First-principles data

crystal; symmetry; theory; remark; result
MnZn13; C2/m; r2SCAN; -; magnetic moment 0.00 μB/atom
Eu3Ir2H12; P-3m1; r2SCAN; -; formation energy -0.66 eV/atom
C6H22B10Ge2; P2/c; r²SCAN+rVV10; -; "nearest neighbours (C–H) 1.09 Å; nearest neighbours (B–H) 1.18 Å; nearest neighbours (C–C) 1.69 Å; nearest neighbours (Ge–C) 1.94 Å"
CuV3(PO4)6; R3; r2SCAN; -; hole mass (along c) 7.6 m_e
C14H14S2; P21; r²SCAN+rVV10; -; "elastic constant (C44) 3.3 GPa; elastic constant (C55) 4.6 GPa; elastic constant (C66) 4.3 GPa; elastic constant (C15) 2.2 GPa; elastic constant (C25) 0.3 GPa; elastic constant (C35) -3.5 GPa"
K3NpSi2O8; C2/m; r2SCAN; -; magnetic moment 0.14 μB/atom
Zn2NCl; No. 122; r2SCAN; -; "electron mass (in the ab plane) 0.25 m_e; electron mass (along c) 0.28 m_e"
NiRh4; No. 166; r2SCAN; -; "elastic constant (C11) 488 GPa; elastic constant (C12) 167 GPa; elastic constant (C13) 142 GPa; elastic constant (C33) 486 GPa; elastic constant (C44) 130 GPa; elastic constant (C14) -34.7 GPa"
Ta6W5Cr; No. 71; r2SCAN; -; "mean Bader basin volume (Ta) 15.0 Å³; mean Bader basin volume (W) 19.2 Å³; mean Bader basin volume (Cr) 13.4 Å³"
CsCaCuH4; No. 11; r2SCAN; -; "mean Bader charge (Cs) 0.77 e; mean Bader charge (Ca) 1.49 e; mean Bader charge (Cu) 0.03 e; mean Bader charge (H) -0.57 e"
YNi2Ge2; P4/nmm; r2SCAN; -; "interband ε2 (0.5 eV) 61; interband ε2 (0.75 eV) 36; interband ε2 (1 eV) 26; interband ε2 (1.25 eV) 20; interband ε2 (1.5 eV) 16; interband ε2 (2 eV) 10"
C10H22O4; No. 14; r²SCAN+rVV10; -; elastic constant (C46) -0.6 GPa
LaNiZn; No. 12; r2SCAN; -; "electrons per atom (filled shells, Zn 3d) 9.9; band centre from the Fermi level (filled shells, Zn 3d) -7.18 eV"
Mg12In3Sn; No. 123; r2SCAN; -; "permittivity at 633 nm (ε1) -26; permittivity at 633 nm (ε2) 22"
Er2Zn17; No. 166; r2SCAN; -; "mean Bader basin volume (Er) 16.9 Å³; mean Bader basin volume (Zn) 15.1 Å³"
YRh6In5; No. 65; r2SCAN; -; states at the Fermi level 0.34 per eV per atom
Ba2Zn2As3; No. 12; r²SCAN+rVV10; -; volume 26.2 Å³/atom
Hf3Ge; P42/n; r2SCAN; -; "mean Bader charge (Hf) 0.69 e; mean Bader charge (Ge) -2.08 e"
Y2AgSb4; No. 115; r²SCAN+rVV10; -; "shear modulus 30.2 GPa; Young's modulus 79.2 GPa; Poisson ratio 0.31; density 6.97 g/cm³; hydrostatic bulk modulus 69.1 GPa; universal anisotropy index 0.46"
Ba2CdB6O12; No. 148; r²SCAN with spin–orbit coupling; -; "valence spin splitting 0.00 meV; valence spin splitting coefficient α 0.00 eV Å; conduction spin splitting 0.00 meV; conduction spin splitting coefficient α 0.00 eV Å"
BaSrPd4; No. 216; r2SCAN; -; states at the Fermi level 0.26 per eV per atom
LiGeBO4; No. 82; r2SCAN; -; distance to the next valence band 0.03 eV
AgBiF4; No. 109; r2SCAN; -; "electron density of states mass 9.3 m_e; effective density of conduction states at 300 K 7.1e+20 per cm³; distance to the next conduction band 0.37 eV; hole mass 13 m_e; hole density of states mass 17 m_e; effective density of valence states at 300 K 1.7e+21 per cm³"
ScRh2In; No. 123; r2SCAN; -; "electrons per atom (filled shells, In 5p) 2.2; band centre from the Fermi level (filled shells, In 5p) -3.47 eV"
CsRbNpCl6; P-31c; r²SCAN+rVV10; -; "effective density of valence states at 300 K 1.7e+21 per cm³; distance to the next valence band of its spin 0.00 eV; distance to the valence top of the other spin 0.99 eV"
WRhPt; No. 44; r2SCAN; metallic, and in good metals electrons carry most of the heat; "electronic thermal conductivity by Wiedemann Franz at 300 K 61 W/(m K); bulk over shear modulus 2.04; longitudinal sound speed 5.34 km/s; transverse sound speed 2.91 km/s; mean sound speed 3.24 km/s; Debye temperature 394 K; minimum lattice thermal conductivity 1.0 W/(m K)"
Y2Pd4ZnSn3; No. 115; r2SCAN; -; states at the Fermi level 0.51 per eV per atom
Y4As3Te; P63/mmc; r²SCAN+rVV10; -; formation energy -1.82 eV/atom
Na2SrCeBr8; No. 10; r²SCAN+rVV10; -; volume 33.6 Å³/atom
Li4GaOsO6; No. 5; HSE06; -; computed band gap 2.74 eV
NaGaThCl6; No. 102; r²SCAN+rVV10; -; "energy above hull 102 meV/atom; cohesive energy 4.08 eV/atom; density 3.25 g/cm³; formation energy with spin-orbit coupling -2.034 eV/atom"
Pd2VTe6; No. 58; r²SCAN+rVV10; -; formation energy -0.34 eV/atom